Simulation summary

amorphous oxide with a metal composition of In:Ga:Zn = 5:1:3, O atom (neighbours Ga at 1.80 Å (which has 4 O), In at 2.18 Å (6 O), In at 2.19 Å (6 O)), defect-free, melt-quenched sample 6, broadened by 1 eV, energy scale aligned to the experimental peak of ZnO
functional: r²SCAN with half a core hole
remark: not checked against measurements; a learned potential made the glass
peak cross-section of the O K-edge absorption (1st of 2 peaks): 1.39 Mb
peak cross-section of the O K-edge absorption (2nd of 2 peaks): 0.92 Mb